Calculated properties

hybrid DFT (HSE06) run on Pb2Lu (1 0 1) (space group I4/mmm), t_film = 3.6 Å finished: DOS within ~0.2 eV of EF = 0.486 states/eV per atom
GAM run on VNbSb4 (space group Cm), Ta atom occupying a Nb lattice site (Ta_Nb), on 1 of 6 sublattice sites finished: DOS within ~0.4 eV of EF = 0.424 states/eV per atom
DFT-PBEsol run on Au4TiMg (0 1 0) (space group Cmmm), t_film = 4.3 Å finished: calculated band gap = 0.00 eV
AM05 run on MgV5Ru6, (001) film, about 13 Å thick ({110} on the underlying cubic axes), with Os for the outermost Ru finished: work function Φ = 4.68 eV
DFT-PBEsol run on Al3Zr2, thin (110)-oriented layer, film thickness ~9 Å, {210}-oriented with respect to the parent cubic axes, Sn in place of the outermost Al finished: DOS within ~0.2 eV of EF = 0.781 states/eV per atom
DFT (LDA) run on TlCsTe (11-20) (space group P3m1), t_film = 14.9 Å finished: electron affinity = 2.27 eV
PET-OMAD-S (machine-learned potential) run on Pb4S2SeTe (space group R-3m), neutral Pb-on-Te antisite (Pb_Te), pure-element reservoirs, 32-atom supercell finished: defect formation energy = 1.99 eV
SevenNet-0 (machine-learned potential) run on WSi7GeC7 (space group Cm), pair in the close arrangement (remark: doubtful: the cells may differ in a second way, such as a distortion that only some of them made, so their differences needn't come from the stated change) finished: E_int of the pair (< 0 for attraction) = -0.461 eV
PBEsol+DMFT run on NiGdO3 (space group R-3c), N atom occupying an O lattice site (N_O), 8.33% N-doped finished: max. long-lived d moment (PM state) = 0.537 μB, largest instantaneous d-shell magnetic moment = 1.328 μB
DFT (r2SCAN) run on GeSi2N4 (space group Pm) finished: V/N = 11.0 A^3/atom
DFT (LDA) run on BiCa (10-10) (space group P6_3/mmc), t_film = 16.8 Å (remark: doubtful: it includes the strain energy of another functional's geometry) finished: surface energy = 0.61 J/m²
r2SCAN+SOC run on Sn2InPd2Au (10-10) (space group P-3m1), t_film = 4.0 Å finished: DOS within ~0.2 eV of EF = 0.543 states/eV per atom
r2SCAN+D4 run on HgCd2MgSe4 (space group I-42m), Bi atom occupying a Mg lattice site (Bi_Mg), on 1 of 4 sublattice sites finished: calculated largest Eg near the Fermi energy = 0.927 eV, calculated gap between the highest occupied and lowest unoccupied levels = 0.000 eV
DFT-PBEsol run on ordered W0.2Mo0.8Rh (space group P4/mmm) finished: DOS within ~0.4 eV of EF = 0.630 states/eV per atom, G_VRH = 167.8 GPa, modulus of elasticity (Hill average) = 424.9 GPa, c11 = 611.4 GPa, c12 = 93.99 GPa, c13 = 200.6 GPa
HISS+SOC run on In3P2Sb (1 1 0) (space group Cmc2_1), t_film = 4.2 Å finished: calculated min. direct gap = 2.757 eV
SevenNet-l3i5 (machine-learned potential) run on Al3AgNi2 (space group P3m1), neutral Al-site vacancy (V_Al) (site 2 of 3), pure-element reservoirs, 24-atom supercell finished: defect formation energy = 1.63 eV